We ran PBE+U on NiBiBaO4 [Pnma, orthorhombic] and found that its volume is 17.4 Å³/atom.

When ZrSi3C2Ge2 [Cm, monoclinic] is calculated with MACE-MPA-0 (machine-learned potential), the formation energy is 0.03 eV/atom.

We ran revPBE on Co3Rh [Cmmm, orthorhombic] (remark: doubtful: it includes the strain energy of another functional's geometry) and found that its formation energy is 0.05 eV/atom.

We ran r²SCAN on TaW3 [P2/m, monoclinic] (remark: doubtful: it includes the strain energy of another functional's geometry) and found that its formation energy is -0.06 eV/atom.